First-principles data

| formula | space group | case | method | remark | result |
|---|---|---|---|---|---|
| amorphous TiO2 film surface with an areal OH density of 4.1/nm² | - | bis(ethylcyclopentadienyl)ruthenium adsorbed on a full inhibitor layer of 3-hexyne (bound by hexyne + H* → C6H11*; 2.7 per nm²), 1.46 nm² supercell | transition-state theory on HSE06-D3(BJ)//r2SCAN+rVV10 | not checked against measurements; one patch of a glass that a learned potential made; with estimated vibrations | Arrhenius parameter E_a of molecular desorption at 250 °C 0.59 eV; common logarithm of k_des in s⁻¹ for the molecularly adsorbed species leaving intact at 150 °C 11.2; common logarithm of k_des in s⁻¹ for the molecularly adsorbed species leaving intact at 250 °C 12.6 |
| β-Ga2O3 (space group C2/m) doped with 1.6×10²¹ cm⁻³ S (2.78% substitution on the O sublattice) | - | periodic array of neutral dopants, site beside 3 Ga (1 of them tetrahedral), at the undoped r2SCAN lattice, no spin-orbit coupling | TASK on r2SCAN geometries | not checked against measurements | electron–dopant scattering potential (rms matrix element × cell volume) for states 0.67 Å⁻¹ apart and 1.21 eV from the band edge 16 eV Å³ |
| amorphous mixed oxide of indium, gallium and zinc in the atomic proportions 1:4:1 | - | O atom (neighbours Ga at 1.88 Å (which has 5 O), Ga at 1.89 Å (4 O), Ga at 1.90 Å (3 O); 2.93 Å from the defect) at an O vacancy (charge +1; the missing O was bonded to 1 In and 2 Ga; nearest metals Ga at 1.8 Å, Ga at 2.0 Å, In at 3.1 Å, Ga at 3.2 Å and Zn at 3.3 Å) | LAK on r2SCAN geometries | a learned potential made the glass; this form is never the stable one in HSE06 | s-orbital spin population in the atom's PAW sphere 0.007 electrons; atomic p spin population (PAW sphere) 0.042 electrons |
| amorphous mixed oxide of indium, gallium and zinc in the atomic proportions 2:1:2 | - | In atom (bonded to 5 O and 1 H; to 6 O without the defect; 2.16 Å from the defect) at an O vacancy holding one H (charge +1; as H on metal; the missing O was bonded to 2 In, 1 Ga and 1 Zn; nearest metals Zn at 1.9 Å, In at 2.2 Å, Ga at 2.4 Å, In at 2.6 Å and Zn at 3.1 Å) | HSE06 on r2SCAN geometries | such values missed their lab check, which had only other elements; a learned potential made the glass | ¹¹⁵In quadrupolar coupling constant C_Q 228 MHz |
| an extra K atom in silicon-rich hydrogenated amorphous silicon nitride (SiN:H) with 13% H | - | charge +1, mean over cells | DFT (r2SCAN) | the glass is a bond-switching model | total spin magnetic moment at the initial NEB endpoint 0 μB; d_min(K–X), X = any atom, migration initial state 2.44 Å; strain energy of the glass in the initial state of migration 0.28 eV |
| excess chlorine atom in a-Ta4N5 | - | mean of per-cell values, not corrected for tunneling | RPBE + harmonic transition-state theory on rescaled r2SCAN geometries and vibrations | not checked against measurements; a most stable site has a host atom moved to another place, and a lower one may have been missed; the glass itself settled at a site, which makes this unsure; an unconverged hop may be higher; leaves out a cell with no converged saddle; for H in metallic glasses such barriers are mostly above the measured ones; a learned potential made the glass; may be off by several orders of magnitude | common logarithm of the diffusion coefficient D (m² s⁻¹) at 25 °C -61.8; common logarithm of the diffusion coefficient D (m² s⁻¹) at 100 °C -50.7; common logarithm of the diffusion coefficient D (m² s⁻¹) at 400 °C -31.1 |
| clean TiN(100) | - | reaction HfCpCl3 → Hf(C5H5)Cl2* + Cl* (HfCpCl3 = trichloro(cyclopentadienyl)hafnium), 1.16 nm² supercell | r2SCAN+rVV10 | - | Hf–Cl separation at the saddle point for the bond that breaks 3.48 Å; lower bound on the saddle-point imaginary frequency 59 cm-1; ZPE(TS) − ZPE(separated reactants) 0.01 eV |
| ε-cobalt monosilicide | - | Co-site Pd | DFT-PBEsol | not checked against measurements | relaxation volume 6.0 Å3; strain derivative of the formation energy under tensile biaxial strain in the (001) plane -111 meV/%; slope of defect formation energy vs. axial tensile strain, uniaxial stress in the [100] direction -40 meV/% |
| bare W(110) | - | inhibitor layer of benzotriazole (bound by benzotriazole → C6H5N3*), 1.48 nm² cell | optB88-vdW//r2SCAN+rVV10 | r2SCAN+rVV10 missed its lab check on layers' densities and losses; sensitive to the site | reaction energy per molecule for raising the grafting density from 0 to 0.7 nm⁻² -5.25 eV; reaction energy per molecule for raising the grafting density from 0.7 to 1.3 nm⁻² -5.41 eV; reaction energy per molecule for raising the grafting density from 1.3 to 2 nm⁻² -4.43 eV; reaction energy per molecule for raising the grafting density from 2 to 2.7 nm⁻² -3.11 eV |
| C dangling-bond center (C occupying an outermost-layer Si site, three back bonds to C) near the interface in model 4 of SiO2 on the (0001) and (000-1) faces of 4H-SiC | - | 0.9 Å into the 4H-SiC from interface 1, the Si face, (0001), of 4H-SiC against SiO2, total charge 0, reaction: C-H + H2O → C-OH + H2 | DFT (r2SCAN) | one path at one site in one model; the products have a lower arrangement; not checked against measurements | final-state energy relative to the isolated neutral passivated site and gas-phase H2O 2.97 eV |
| wurtzite ZnO | P63mc | Cu on Zn's site next to N on O's site, charge 0, spin 1, about C1 symmetry, nucleus: O with 4 Zn at 1.96 to 1.99 Å, 3.72 Å from the atom with the most spin | r2SCAN on HSE06 geometries | in a test radical the isotropic part was over 25% off the all-electron value | isotropic part of the ¹⁷O hyperfine tensor -2.34 MHz; ¹⁷O axial hyperfine parameter b with A∥ = a + 2b -2.22 MHz |
| Zr on W's site beside an adatom of H in free-standing monolayer 2H-WSe2 | - | - | r2SCAN+rVV10+SOC | a carrier spreads over the cell; the same atoms are lower as another defect; such values missed their lab check | acceptor ionization energy (0/-) 0.42 eV; (0/-) charge transition level below the CBM 0.99 eV; (0/-1) transition level referenced to vacuum -4.67 eV |
| interstitial F at the Σ9 (221)[1-10] symmetric tilt grain boundary in CsCl-type NiAl | - | one solute atom per 0.74 nm² | RPBE | not checked against measurements | E_seg at the most stable site, relative to a bulk NiAl interstitial site (negative = bound) -2.11 eV |
| CHOH* → COH* + H* on Rh(211) | - | - | r2SCAN+rVV10//rev-vdW-DF2 | not checked against measurements; the slab's lower magnetic state isn't used | ΔE of reaction with adsorbates at infinite separation -0.51 eV |
| C2H5* → CH3* + CH2* on the Si-terminated (10-11) surface of hexagonal MoSi2 | - | - | rev-vdW-DF2 | this method missed its lab check | barrier height from the adsorbed reactant to the transition state 2.08 eV |
| an adlayer of CO on Si-terminated HfSi(210) (axes b < c < a) | - | 1.07 nm² cell | optB88-vdW//rev-vdW-DF2 | not checked against measurements; a forced packing, past saturation | average E_ads at 15.0 adsorbates/nm², negative for exothermic adsorption -0.64 eV |
| am-SiO2 with a surface OH concentration of 4.1 per nm² | - | N atom (in C5H15N2Si; bonded to 2 C and Si; accepting an H bond from O) of the adsorbed product of the step O-H* + SiMe2(NMe2)2 → O-SiMe(NMe2)2* + CH4, areal coverage of 0.69 per square nanometer | r2SCAN ΔSCF on r2SCAN+rVV10 geometries | not checked against measurements; one small patch, and a learned potential made the glass; the surface is metastable, as it has a lower form; the product may have lower forms | N 1s BE shift referenced to N attached to 2 C and one Si in BDMADMS vapor 0.76 eV; initial-state shift ΔE_init(N 1s) relative to N bonded to 2 C and Si in a free SiMe2(NMe2)2 molecule 1.46 eV; final-state (FS) component of the N 1s core-electron binding energy shift from N coordinated by 2 C and one Si in gas-phase bis(dimethylamino)dimethylsilane (BDMADMS) -0.70 eV |
| sulfur atom replacing oxygen in a free-standing SnO monolayer | - | - | r2SCAN+rVV10 | such values missed their lab check | (+/0) charge transition level above the VBM -0.12 eV; donor ionization energy (+/0) 3.54 eV; (+1/0) transition level referenced to vacuum -5.97 eV; acceptor ionization energy (0/-) 2.87 eV; (0/-) charge transition level below the CBM 0.54 eV; (0/-1) transition level referenced to vacuum -2.98 eV |
| surface decomposition of SiClOCH3* to SiOCH3* + Cl* on the Si termination of TaSi2(10-12) | - | - | rev-vdW-DF2 | not checked against measurements | ΔE of reaction with adsorbates at infinite separation -0.40 eV |
| hydroxylated monoclinic ZrO2 (-111) facet with 4.5 μ-OH groups per nm² | - | O atom (in C6H18N3O3Zr; bonded to H and O; accepting an H bond from O, donating an H bond to O) of the adsorbed product of the step O-Zr(NMe2)3* + O3 → O-Zr(NMe2)2(NMeCH2-OOOH)* (earlier: Zr(NMe2)4 binds at O-H and loses NMe2 as HNMe2), areal coverage of 0.75 per square nanometer | r2SCAN ΔSCF on r2SCAN+rVV10 geometries | not checked against measurements; the product may have lower forms | O 1s XPS shift, initial-state part (ref. O bonded to O in O3 gas) -0.80 eV |
| InP (F-43m) with Sn replacing 3.12% of the In atoms (6.1×10²⁰ cm⁻³) | - | periodically repeated neutral impurity, at the pure host's r2SCAN+rVV10 lattice constants, SOC not included | DFT (r2SCAN) | the same calculation in HSE06 missed its lab check; the sampled k-points may miss some valleys | electron optical effective mass 0.283 mₑ; unscreened plasma frequency 1.73 eV |
| amorphous mixed oxide of indium, gallium and zinc in the atomic proportions 5:1:6 | - | Zn atom (bonded to 4 O; 3.95 Å from the defect) at an O vacancy (charge 0; the missing O was bonded to 2 In, 1 Ga and 1 Zn; nearest metals Ga at 1.6 Å, In at 1.8 Å, Zn at 2.3 Å, In at 2.7 Å and In at 3.5 Å) | DFT (r2SCAN) | such values missed their lab check; a learned potential made the glass | nuclear quadrupole coupling constant C_Q of ⁶⁷Zn -20.7 MHz; η_Q 0.62 |
| α-quartz germania | - | interstitial As | r2SCAN with HSE06 band edges | a lower state may be missing; a charge may not be stable; an unsure finite-size correction; the carriers may be the host's own; the host's gap may be too narrow; the carriers probably lie mostly on the host's atoms | (5+/3+) charge transition level above the VBM 0.10 eV; (5+/3+) charge transition level below the CBM 5.38 eV |
| amorphous InGaZnO4 (cooled at 270 K/ps) | - | O atom (neighbours Ga at 1.91 Å (which has 4 O), Zn at 1.94 Å (3 O), Zn at 2.02 Å (3 O), Zn at 2.21 Å (6 O); 3.03 Å from the defect) at an O vacancy (charge 0; the missing O was bonded to 1 In, 1 Ga and 2 Zn; nearest metals Ga at 1.5 Å, In at 1.9 Å, Zn at 2.2 Å, Zn at 2.5 Å and In at 3.5 Å), 1 eV broadening, energy scale calibrated to ZnO's measured peak | r2SCAN with a full core hole | such values missed their lab check; a learned potential made the glass | O K-edge XANES onset energy at σ = 0.25 Mb 532.23 eV; O K-edge XAS centroid (528–548 eV) 538.45 eV; location of the 1st of 3 maxima in the O K-edge absorption cross-section 533.5 eV; E_peak (O K-edge XAS, 2nd of 3 peaks) 535.8 eV; O K-edge absorption peak energy (3rd of 3 peaks) 537.6 eV |